Calculated properties

[HSE06-D3//r2SCAN+rVV10] atomic O adsorbed on fluorinated monoclinic HfO2(-111), with 18.3 F per nm², surface coverage 0.76 /nm² (remark: not checked against measurements; the surface is metastable, as it has a lower form; a bond of the surface opens): adsorption energy (negative if bound) = -1.39 eV, adsorption energy relative to ½ O2 = 1.32 eV
[rev-vdW-DF2] B2* on Rh(111): q_Bader(ads) = 0.35 e, work function change upon adsorption at one adsorbate per 1.01 nm² = 0.05 eV, highest harmonic wavenumber of the adsorbate = 837 1/cm
[scalar-relativistic LDA] single gas-phase pair of neutral C and Co atoms, pair energy minus the sum of the isolated-atom energies, lowest state found (remark: not checked against measurements): interaction potential at an internuclear distance of 1.4 Å = -6.160 eV
[r2SCAN+rVV10] amorphous SiO2 with 4.1 F per nm², Hf atom (bonded to 4 Cl, and to F of the surface) of intact adsorbed HfCl4, coverage 0.69 per nm² (remark: one small patch, and a learned potential made the glass; the surface is metastable, as it has a lower form): shortest Hf-Cl bond distance = 2.30 Å, max. Hf-Cl bond distance = 2.32 Å, Hf–F bond length to the surface = 2.71 Å, z − z(top heavy atom of the adsorbate-free surface) = 0.3 Å
[r2SCAN meta-GGA] amorphous In-Ga-Zn oxide (In:Ga:Zn = 1:1:4), Ga atom (bonded to 4 O at 1.79 to 1.91 Å), defect-free, quenched sample 2 (remark: such values missed their lab check; a learned potential made the glass): nuclear quadrupole coupling constant C_Q of ⁷¹Ga = -17.9 MHz, η (EFG) = 0.74
[rev-vdW-DF2] the reaction Ru(CH3C(O)CC(CH3)O)* → Ru* + CH3C(O)CC(CH3)O* on Al-terminated RuAl(100) (remark: this method missed its lab check): activation energy from the adsorbed reactant = 0.76 eV
[r2SCAN with semicore states] a-InGaZnO (In:Ga:Zn = 2:1:2), O atom (bonded to 1 In, 2 Ga and 1 Zn at 1.85 to 2.25 Å), non-defective cell, melt-quench realization 2 (remark: such values missed their lab check; a learned potential made the glass): nuclear quadrupole coupling constant C_Q of ¹⁷O = 3.03 MHz
[HSE06 ΔSCF on r2SCAN+rVV10 geometries] clean amorphous InGaZnO4 surface, F atom (in C5HF6O2; bonded to C; one of 6 alike) of reacted hexafluoroacetylacetone (enol) (split into C5HF6O2 (on In and Zn) and H (on O)), at a coverage of 0.86/nm² (remark: not checked against measurements; one small patch, and a learned potential made the glass; other products may be lower): F 1s core-level shift vs. C-bonded F lying 1.35 Å from its non-hydrogen neighbour in gaseous Hhfac = -0.59 eV
[r2SCAN-D4//ωB97X-D3(BJ)] HCO⁺ formation from gas-phase HCHO (e⁻ + HCHO → HCO⁺ + H + 2e⁻) (remark: not checked against measurements): 0 K thermochemical threshold energy = 12.01 eV
[scalar-relativistic LDA] an isolated pair of neutral Al and Cd atoms, lowest electronic state found, relative to the separate atoms (remark: not checked against measurements): interaction potential at an internuclear distance of 1.1 Å = 65.40 eV, interaction potential at an internuclear distance of 1.2 Å = 42.46 eV, interaction potential at an internuclear distance of 1.3 Å = 28.21 eV, interaction potential at an internuclear distance of 1.4 Å = 18.97 eV, interaction potential at an internuclear distance of 1.5 Å = 12.79 eV, interaction potential at an internuclear distance of 1.6 Å = 8.595 eV
[HSE06-D3(BJ)//r2SCAN+rVV10] (100)-oriented LiF surface, reaction Li* + F* + 2 pyridine(g) → Li vacancy + LiF(py)2(g) (py = pyridine) at a top Li atom (originally bonded to 5 F), 1.18 nm² surface cell (remark: not checked against measurements): overall reaction energy per atom removed = 2.43 eV
[r2SCAN meta-GGA] As replacing Si at the Σ3 (112)[1-10] symmetrical tilt grain boundary in C1 CoSi2, substitutional at a Si site 3.2 Å from the GB plane, one solute per 1.04 nm² (remark: not checked against measurements): impurity segregation energy with respect to a substitutional lattice site in bulk CoSi2 (negative if bound) = -0.01 eV
[rev-vdW-DF2] SiClF2* ⟶ SiClF* + F* dissociation on the mixed Ru/Si-terminated (110) facet of RuSi (CsCl type) (remark: this method missed its lab check): activation energy from the adsorbed reactant = 1.18 eV
[RPBE-D3//r2SCAN+rVV10] HexSH adsorbed on Si(100)-(2×1), with one OH and one H on each dimer, and every OH on the same side of the row, non-dissociative adsorption, θ = 0.85 nm⁻² (remark: not checked against measurements): adsorption energy (negative if bound) = -0.72 eV
[ωB97M-V//ωB97X-D3(BJ)] capture of a free electron by vapor-phase GaCl2(OSiH3) with dissociation to GaCl2⁻ + SiH3O (remark: not checked against measurements): 0 K thermochemical threshold energy = 1.23 eV
[r2SCAN ΔSCF] α-aluminium oxide, magnesium–vacancy defect pair (MgAl–VO), charge -1, atom: O with 3 Al at 1.81 to 1.92 Å and 1 Mg at 1.96 Å, 2.0 Å from the defect (remark: such values missed their lab check): O 1s BE shift vs. pristine crystal = -0.94 eV, O 1s BE shift due to initial-state effects, relative to the perfect lattice = -0.99 eV, final-state term of the O 1s CLS (referenced to the defect-free bulk) = 0.05 eV
[DFT (PBEsol)] monoclinic (P21/c) ZrO2 with Ce on 12.5% of the cation sites, clamped to the polar phase's (111) plane at +2% biaxial strain, in its own lowest orientation, one quasi-random Zr28Ce4O64 cell (remark: not checked against measurements): εr^S (static, mean) = 24.4, static relative permittivity perpendicular to the film plane, strain held fixed, long axis inclined about 55° and twofold axis about 55° to the normal, the normal within the obtuse monoclinic angle = 25.1, mean electronic dielectric constant = 5.79, ε_min^S (static, smallest principal value) = 21.3, intermediate principal static dielectric constant (strain-clamped) = 25.3, largest eigenvalue of the static dielectric tensor at fixed strain = 26.7
[r2SCAN meta-GGA] titanium disilicide [Fddd, orthorhombic], self-supporting film (orientation (001), thickness 1.7 nm), cell axes a, b, c in order of increasing length, atomic layers: 8, adsorbate: ordered atomic N on the top side, areal density: 5.1 atoms/nm² (remark: magnetic here, unlike the bulk, perhaps spuriously; functionals differ widely on its moments): density of states at the Fermi energy per conductor atom = 0.374 states/(eV atom)
[harmonic transition-state theory on rev-vdW-DF2] loss of one H atom from adsorbed CH2CH2CCCHCHC to the Ir(211) surface, leaving CHCH2CCCHCHC* and H* (remark: this method missed its lab check on barriers): log₁₀ of the forward rate constant kf (s⁻¹) at 200 °C = 10.6, log₁₀ of the forward rate constant kf (s⁻¹) at 300 °C = 11.1, log₁₀ of the forward rate constant kf (s⁻¹) at 400 °C = 11.4, log10 of the reverse rate constant in s⁻¹ at 300 °C, per site at unit coverages = 7.2
[ωB97M-V//ωB97X-D3(BJ)] gaseous SnCpMe3, name: (cyclopentadienyl)trimethyltin: ΔE_relax (cation, neutral geometry → cation geometry) = -0.48 eV
[TASK on r2SCAN+rVV10 geometries] (001)-oriented polar orthorhombic Hf0.5Zr0.5O2 (space group Pca2_1) between short-circuited (110)-oriented molybdenum electrodes, 8 cation planes thick, ordered alloy, bcc Mo strained to fit the film, abrupt single-domain model, polarization counted from cubic fluorite, with 1/2 O added and 1/2 H added for each outermost cation at its top interface (remark: not checked against measurements): average electron barrier of the two contacts, poled up minus poled down = -0.10 eV
[HISS] a regular Hf-O bond near the interface of orthorhombic Hf0.5Zr0.5O2(100) on amorphous SiO2, 0.2 Å into the orthorhombic Hf0.5Zr0.5O2 from interface 1, total charge 0, reaction: Hf-O + H2 → Hf-H + H-O (remark: one path at one site in one model; not checked against measurements): barrier for the forward reaction = 2.35 eV, activation energy for the reverse reaction, Ea,r = 1.92 eV, energy change of the reaction (products minus reactants) = 0.43 eV
[rev-vdW-DF2] pseudomorphic Fe/Zn(0001) (remark: the same calculation in r2SCAN+rVV10 missed its lab check on wetting): differential formation energy per atom of monolayer 1, unstrained bulk metal reference (wetting if negative) = 1.01 eV, ΔEf (ML 2) per atom vs. unstrained bulk metal = 0.02 eV, ΔEf (ML 3) per atom vs. unstrained bulk metal = 0.15 eV, excess surface energy of the monolayer-covered substrate over the bare substrate, bulk-metal reference = 2.71 J/m2, −E_ads per atom for the first monolayer, relative to free atoms (positive = bound) = 4.02 eV, energy per atom to bury the first monolayer beneath the top substrate layer = -0.68 eV
[ωB97X-D3(BJ)] the gas-phase ligand exchange Ru(acac)2(CO)2 + Si2H6 → RuH(acac)(CO)2 + CH3C(O)CHC(CH3)OSiH2SiH3, acac: acetylacetonate: ΔS‡(298 K, 1 bar) relative to separated reactants on the singlet surface = -166.5 J/(mol K), ΔZPVE from the separated reactants to the singlet TS = 4.6 kJ mol⁻¹